DFT results

Ba$_{2}$ZrTiO$_{6}$ (Pmm2), biaxially strained by +1% in the (010) plane, cell otherwise fixed by PBE => electron effective mass 0.77 electron masses
orthorhombic CdP$_{2}$ by PBEsol => electron effective mass 0.50 electron masses
Hf$_{2}$SnSiO$_{8}$ (Cmm2) by PW91 => electron effective mass 0.44 electron masses
InS, two-dimensional crystal, uniaxial ΔL/L$_{0}$ = +0.8% along the in-plane direction orthogonal to a shortest lattice vector by r2SCAN+D4 => electron effective mass 0.25 electron masses
MgZn$_{3}$O$_{4}$ (P3m1), uniaxially strained by +1.6% along [1$\bar{1}$00] by WC => electron effective mass 0.21 electron masses
LaLuTa2O8 (C2), -1% biaxial strain in the (001) plane by PBE (remark: doubtful) => electron effective mass 1.56 electron masses
La$_{2}$CrO$_{6}$ (I$\bar{4}$2m) by WC => electron effective mass 1.38 electron masses
GaAl$_{4}$As$_{5}$ (Cm) by r2SCAN (remark: doubtful) => electron effective mass 0.33 electron masses